Calculations on a (001)-oriented surface of Ag2CO3 (silver carbonate) (space group P21/m) (thickness t = 15.0 Å) with PBE yield an electron affinity of 5.30 eV. With PBE, we obtain for a film, in (100) orientation, of Al2O3 (alumina) (thickness ≈ 12 Å, Ga substituted for the outermost Al) an electron affinity of 3.58 eV. Calculations on a (10-10)-oriented surface of wurtzite aluminum arsenide (thickness t = 6.9 Å) with PBE yield an electron affinity of 3.77 eV. When AlAs (zincblende, F-43m) is measured, the electron affinity is 3.5 eV (298 K). With PBE+D3, we obtain for a (0001)-oriented surface of α-gallium oxide (thickness t = 9.1 Å) an electron affinity of 4.24 eV. In the lab, Ga2O3 (C2/m) shows an electron affinity of 4 eV (approximate). Calculations on a (0001)-oriented surface of alpha-quartz silica (space group P3221) (thickness t = 7.4 Å) with HSE06@PBE yield an electron affinity of 4.42 eV. Experiment gives SiO2 (phase not stated) an electron affinity of 0.9 eV. With WC, we obtain for a (010)-oriented surface of InGa2Al3As6 (space group Cm) (thickness t = 18.3 Å) an electron affinity of 4.17 eV. Calculations on the (0001) surface of beta-Si3N4 (space group P63/m) (4.4 Å film) with optB88-vdW yield an electron affinity of 4.83 eV. In the lab, Si3N4 (amorphous) shows an electron affinity of 2 eV. With PBEsol, we obtain for a film, in (110) orientation, of CdTe (cadmium telluride) (thickness ≈ 9 Å, Se substituted for the outermost Te) an electron affinity of 4.46 eV. Calculations on a (11-20)-oriented surface of InAlPSb (space group P3m1) (thickness t = 6.5 Å) with r2SCAN yield an electron affinity of 4.32 eV. With PBEsol, we obtain for a (11-20)-oriented surface of HgZnSSe (space group P3m1) (thickness t = 10.1 Å) an electron affinity of 4.60 eV. With PBEsol, we obtain for the (010) surface of TiGeO4 (space group Cmmm) (13.0 Å film) an electron affinity of 6.60 eV. With PBE+D3(BJ), we obtain for a sheet of SnPtS2Se2 (space group Pm) (1 layer) (remark: doubtful) an electron affinity of 4.98 eV.